Formula & Space group & Method & Result & expt. \\
\hline
Hg$_2$MgS$_3$ & Cmc2$_1$ & r2SCAN+rVV10 shifted to the HSE06 gap & refractive index at 589 nm for light polarized along a 2.69; real part of the refractive index for E ∥ b at 589 nm 2.71; refractive index along the c axis at 589 nm 2.76 & - \\
C14H18ClNO2 & P-1 & r2SCAN+rVV10 shifted to the HSE06 gap & index of refraction at 589 nm along a principal axis tilted 41° from b 1.58; refractive index at 589 nm in a direction 40° from the a axis 1.71; refractive index at 17° from [001] at a wavelength of 589 nm 1.79 & - \\
Ti$_3$Bi$_2$La$_2$O$_{12}$ & Fmm2 & r2SCAN shifted to the HSE06 gap & refractive index at 589 nm for light polarized along a 2.35; real part of the refractive index for E ∥ b at 589 nm 2.35; refractive index along the c axis at 589 nm 2.37 & - \\
Bi$_2$CaO$_5$ & P2$_1$/c & r2SCAN shifted to the HSE06 gap & refractive index at 589 nm normal to the bc plane 2.08; refractive index along the c axis at 589 nm 2.32; real part of the refractive index for E ∥ b at 589 nm 2.95 & - \\
TlHgO(PO4) & C2/c & r2SCAN shifted to the HSE06 gap & refractive index at 589 nm in a direction 13° from the a axis 1.91; refractive index at 11° from [001] at a wavelength of 589 nm 2.02; real part of the refractive index for E ∥ b at 589 nm 2.11 & - \\
C$_7$H$_{16}$F$_3$NO$_3$S & P$\bar{1}$ & r2SCAN+rVV10 shifted to the HSE06 gap & refractive index at 589 nm in a direction 32° from the a axis 1.49; index of refraction at 589 nm along a principal axis tilted 13° from b 1.51; refractive index at 31° from [001] at a wavelength of 589 nm 1.51 & - \\
V$_2$Ni$_2$SrO$_8$ & I4$_1$cd & r2SCAN+U shifted to the HSE06 gap & n(E ⊥ c) at 589 nm 2.20; refractive index along the c axis at 589 nm 2.16 & - \\
FrGdMnSe3 & Cmcm & r2SCAN+rVV10 shifted to the HSE06 gap & refractive index at 589 nm for light polarized along a 2.46; real part of the refractive index for E ∥ b at 589 nm 2.27; refractive index along the c axis at 589 nm 2.50 & - \\
CsMgAuS2 & Cmme & r2SCAN+rVV10 shifted to the HSE06 gap & refractive index at 589 nm for light polarized along a 2.31; real part of the refractive index for E ∥ b at 589 nm 2.22; refractive index along the c axis at 589 nm 2.33 & - \\
Ba2GaMoO6 & I4/mmm & r2SCAN+U shifted to the HSE06 gap & n(E ⊥ c) at 589 nm 2.30; refractive index along the c axis at 589 nm 2.41 & - \\
Ba2CuZnFe2F14 & C2/c & r2SCAN+U shifted to the HSE06 gap & refractive index at 589 nm in a direction 18° from the a axis 1.52; real part of the refractive index for E ∥ b at 589 nm 1.53; refractive index at 20° from [001] at a wavelength of 589 nm 1.54 & - \\
Co$_3$NiMgO$_8$ & R$\bar{3}$m & r2SCAN+U shifted to the HSE06 gap & n(E ⊥ c) at 589 nm 3.98; refractive index along the c axis at 589 nm 2.47 & - \\
BaCaBi4O8 & R3m & r2SCAN shifted to the HSE06 gap & n(E ⊥ c) at 589 nm 2.44; refractive index along the c axis at 589 nm 2.49 & - \\
PdCr6S8 & R-3 & r2SCAN shifted to the HSE06 gap & n(E ⊥ c) at 589 nm 3.26; refractive index along the c axis at 589 nm 3.87 & - \\
CsGeAt$_3$ & R3m & r2SCAN+rVV10 shifted to the HSE06 gap & n(E ⊥ c) at 589 nm 3.56; refractive index along the c axis at 589 nm 2.94 & - \\
AgPS$_3$ & P4$_2$/mnm & r2SCAN+rVV10 shifted to the HSE06 gap & n(E ⊥ c) at 589 nm 2.40; refractive index along the c axis at 589 nm 2.66 & - \\
CBr3F & Pnma & r2SCAN+rVV10 shifted to the HSE06 gap & refractive index at 589 nm for light polarized along a 1.69; real part of the refractive index for E ∥ b at 589 nm 1.88; refractive index along the c axis at 589 nm 1.84 & - \\
IrAcBa$_2$O$_6$ & C2/m & r2SCAN shifted to the HSE06 gap & refractive index at 17° from [001] at a wavelength of 589 nm 2.36; real part of the refractive index for E ∥ b at 589 nm 2.39; refractive index at 589 nm in a direction 52° from the a axis 2.62 & - \\
La2NpPuN6 & P21/c & r2SCAN shifted to the HSE06 gap & refractive index at 48° from [001] at a wavelength of 589 nm 3.26; real part of the refractive index for E ∥ b at 589 nm 3.33; refractive index at 589 nm in a direction 14° from the a axis 3.51 & - \\
Sn$_2$Sb$_2$Se$_5$ & P$\bar{3}$m1 & r2SCAN+rVV10 shifted to the HSE06 gap & n(E ⊥ c) at 589 nm 4.62; refractive index along the c axis at 589 nm 6.33 & - \\
U$_3$ScO$_{10}$ & P$\bar{1}$ & r2SCAN+U shifted to the HSE06 gap & index of refraction at 589 nm along a principal axis tilted 42° from b 2.14; refractive index at 589 nm in a direction 47° from the a axis 2.15; refractive index at 32° from [001] at a wavelength of 589 nm 2.21 & - \\
KCoPO$_4$·H$_2$O & Pc & r2SCAN+U shifted to the HSE06 gap & real part of the refractive index for E ∥ b at 589 nm 1.62; refractive index at 589 nm in a direction 49° from the a axis 1.63; refractive index at 10° from [001] at a wavelength of 589 nm 1.65 & - \\
Zn$_2$Ba$_2$As$_2$O & C2/m & r2SCAN shifted to the HSE06 gap & index of refraction at 589 nm approximately perpendicular to the bc-plane 3.07; refractive index at 6° from [001] at a wavelength of 589 nm 3.41; real part of the refractive index for E ∥ b at 589 nm 3.53 & - \\
AuNa$_2$As & Cmcm & r2SCAN shifted to the HSE06 gap & refractive index at 589 nm for light polarized along a 3.00; real part of the refractive index for E ∥ b at 589 nm 4.16; refractive index along the c axis at 589 nm 1.74 & - \\
FeCdTl$_2$Cl$_6$ & P4mm & r2SCAN+U+rVV10 shifted to the HSE06 gap & n(E ⊥ c) at 589 nm 2.06; refractive index along the c axis at 589 nm 2.08 & - \\
K2CrHf2S6 & C2/m & r2SCAN shifted to the HSE06 gap & refractive index at 589 nm nearly normal to the ab plane 2.23; real part of the refractive index for E ∥ b at 589 nm 2.40; refractive index at 589 nm in a direction 5° from the a axis 2.80 & - \\
Tb2Au5F21 & P-1 & r2SCAN shifted to the HSE06 gap & index of refraction at 589 nm along a principal axis tilted 41° from b 1.64; index of refraction at 589 nm along a principal axis tilted 50° from b 1.71; refractive index at 589 nm in a direction 33° from the a axis 1.72 & - \\
CuAu2F8 & P-1 & r2SCAN+rVV10 shifted to the HSE06 gap & refractive index n for 589 nm light polarised nearly perpendicular to (010) 1.59; refractive index at 32° from [001] at a wavelength of 589 nm 1.88; refractive index at 589 nm in a direction 51° from the a axis 1.90 & - \\
ZnSr$_2$BaO$_4$ & Cmcm & r2SCAN shifted to the HSE06 gap & refractive index at 589 nm for light polarized along a 1.94; real part of the refractive index for E ∥ b at 589 nm 1.93; refractive index along the c axis at 589 nm 1.90 & - \\
RuTlRbBr$_6$ & P312 & r2SCAN+rVV10 shifted to the HSE06 gap & n(E ⊥ c) at 589 nm 0.27; refractive index along the c axis at 589 nm 2.06 & - \\
(H3O)Cr(H5O2)F5·2H2O & Pc & r2SCAN+U+rVV10 shifted to the HSE06 gap & real part of the refractive index for E ∥ b at 589 nm 1.43; index of refraction at 589 nm approximately perpendicular to the bc-plane 1.45; refractive index at 3° from [001] at a wavelength of 589 nm 1.46 & - \\
α-B & R-3m & r2SCAN shifted to the HSE06 gap & n(E ⊥ c) at 589 nm 3.26; refractive index along the c axis at 589 nm 2.82 & B (phase not stated): refractive index 3.4 \\